Calculated properties

* CNZr4 [Cmmm], biaxially strained by -2% in the (010) plane: HSEsol lowest zone-center optical phonon frequency (negative if imaginary) 67.34 1/cm
* Fe7Al2 [P-3m1]: MACE-MPA-0 (machine-learned potential) ΔEf -0.2 eV per atom
* Pd3Rh [Pm-3m], on the lattice of Pd3Ag: r²SCAN mean nearest-neighbor separation 2.794 Å, ⟨dNN⟩ (Rh site, 12-fold coordination) 2.794 Å
* Nb2PtPd intermetallic [P4/mmm]: optB88-vdW (remark: doubtful) ⟨vF⟩ 4.892 10⁵ m/s
* calcium magnesium telluride CaMg3Te4 [Pm-3m]: revM06 (remark: doubtful: it includes the strain energy of another functional's geometry) mixing energy relative to CaTe and MgTe in the Fm-3m structure 51.67 meV/atom
* Ba2SrCa7Mg2 intermetallic [I4mm]: MACE-MPA-0 (machine-learned potential) cell volume per atom 43 A^3/atom
* D022 Al3Ti: GGA-PBEsol ΔEf -0.4 eV per atom; vs observed: formation enthalpy = -34 kcal/mol, or -0.369 eV/atom
* zirconium indium aluminum carbide Zr2InAlC [P4/mmm]: PET-OMAD-S (machine-learned potential) (remark: without LO-TO splitting) ω_max(Γ) 758 1/cm